[RPBE//rev-vdW-DF2] dissociation step *CHNC → *CH + *CN on the (110) facet of RuAl terminated by both Al and Ru: reaction barrier measured from the adsorbed reactant = 0.48 eV
[r2SCAN+rVV10//rev-vdW-DF2] the reaction HCHO* → HCO* + H* on Mo(110) precovered with 2.3 (Cp) per nm², 1.75 nm² cell (remark: the same calculation in rev-vdW-DF2 missed its lab check on clean surfaces' barriers): reaction barrier measured from the adsorbed reactant = 0.42 eV, Ea,rev (from separately adsorbed products) = 0.91 eV